Calculated properties

When the (211) surface of Sc4CoRu3 (I4/mmm) is calculated with DFT-r2SCAN, the E_vac − EF is 3.47 eV.
We ran DFT-r2SCAN on the (113) surface of TiMo7 (P4/mmm) and found that its E_vac − EF is 4.23 eV.
When the (112) surface of LaZrPt (Pnma) is calculated with DFT-r2SCAN, the E_vac − EF is 3.19 eV.
When the (11-20) surface plane of Dy4Cu3Ga (R-3m, rhombohedral) is calculated with DFT-r2SCAN, the E_vac − EF is 3.40 eV.
When the (331) surface plane of AgIn2 (Fm-3m, cubic) is calculated with DFT-r2SCAN, the E_vac − EF is 4.13 eV.
When the (101) surface plane of LaAl11 (I4_1/amd, tetragonal) is calculated with DFT-r2SCAN, the E_vac − EF is 3.95 eV.
We ran r2SCAN+rVV10 on the (210) surface plane of ZrMnAs (Pnma, orthorhombic) and found that its E_vac − EF is 4.01 eV.
When the (110) surface of ZrVSn (I4/mmm) is calculated with DFT-r2SCAN, the E_vac − EF is 4.05 eV.
We ran DFT-r2SCAN on the (112) surface plane of TiCoSi (Pnma, orthorhombic) and found that its E_vac − EF is 4.38 eV.
We ran DFT-r2SCAN on the (100) surface of NiGeAs (Pmn21) (no spin) and found that its E_vac − EF is 4.73 eV.
When the (105) surface plane of LiSc4Pt3 (I4/mmm, tetragonal) is calculated with DFT-r2SCAN, the E_vac − EF is 3.02 eV.
When the (100) surface of YRhAg (Cmcm) is calculated with DFT-r2SCAN, the E_vac − EF is 3.75 eV.
We ran DFT-r2SCAN on the (100) surface plane of NbGaSi (Fdd2, orthorhombic) and found that its E_vac − EF is 3.96 eV.
When the (110) surface plane of Sc5Ir4Si10 (P4/mbm, tetragonal) is calculated with DFT-r2SCAN, the E_vac − EF is 3.81 eV.
When the (12-2) surface plane of TiNi6Zn5 (P2/m, monoclinic) (without spin polarization) is calculated with DFT-r2SCAN, the E_vac − EF is 4.50 eV.
We ran DFT-r2SCAN on the (10-10) surface of Mn2Ga2Si (P-3m1) and found that its E_vac − EF is 4.43 eV.
We ran DFT-r2SCAN on the (21-30) surface plane of Ni3Sn (P6_3/mmc, hexagonal) (without spin polarization) and found that its E_vac − EF is 4.35 eV.
When the (110) surface plane of Cu2Te3 (C2/m, monoclinic) is calculated with optB86b-vdW, the E_vac − EF is 4.77 eV.
When the (01-12) surface plane of TiMnAs2 (P-3m1, trigonal) is calculated with DFT-r2SCAN, the E_vac − EF is 4.58 eV.
We ran r2SCAN+rVV10 on the (21-30) surface plane of Li2BaAu3 (P6/mmm, hexagonal) and found that its E_vac − EF is 2.90 eV.
When the (110) surface plane of MnGa2 (P-1, triclinic) is calculated with DFT-r2SCAN, the E_vac − EF is 4.44 eV.
When the (041) surface plane of YWB4 (Pbam, orthorhombic) is calculated with r2SCAN+rVV10, the E_vac − EF is 4.14 eV.
We ran DFT-r2SCAN on the (102) surface plane of Hf3C2 (Fddd, orthorhombic) and found that its E_vac − EF is 3.27 eV.
We ran DFT-PBEsol on the (023) surface plane of Hf4AlC2 (Cmcm, orthorhombic) and found that its E_vac − EF is 3.72 eV.
When the (111) surface plane of L12 ZrAl3 (Pm-3m, cubic) is calculated with r2SCAN+rVV10, the E_vac − EF is 4.45 eV. Measurements on ZrAl3 (phase not stated) find a work function of 3.31 eV (1400 K, approximate).
When the (331) surface plane of LiIrAl2 (Fm-3m, cubic) is calculated with DFT-r2SCAN, the E_vac − EF is 4.01 eV.
When the (11-22) surface plane of SrGe2 (P-3m1, trigonal) is calculated with r2SCAN+rVV10, the E_vac − EF is 3.17 eV.
When the (111) surface plane of CeB4 (P4/mbm, tetragonal) is calculated with DFT-r2SCAN, the E_vac − EF is 2.74 eV.
When the (40-3) surface plane of Zr4Cd2O (C2/m, monoclinic) is calculated with DFT-r2SCAN, the E_vac − EF is 4.20 eV.
We ran DFT-r2SCAN on the (021) surface plane of La2Pd4Al3 (Cmce, orthorhombic) and found that its E_vac − EF is 3.07 eV.
When the (10-10) surface plane of Hf3Se2 (P6_3/mmc, hexagonal) is calculated with r2SCAN+D4, the E_vac − EF is 4.06 eV.
When the (21-32) surface plane of LaNi3Cu2 (P6/mmm, hexagonal) (without spin polarization) is calculated with DFT-PBEsol, the E_vac − EF is 3.89 eV.